Computed values

(0001) face of beta-Si₃N₄ carrying 6.0 NH₂ sites and 6.0 NH sites per nm², band of the antisymmetric Si-N stretch of NH bonded to two Si (mixed with the bend of NH bonded to two Si; 9 modes per cell), lateral cell size 1.5 nm²
functional: r²SCAN+rVV10
mean length of the bonds involved in the stretch: 1.709 Å
bond-projected interatomic force constant in Cartesian coordinates: 20.4 eV/Å²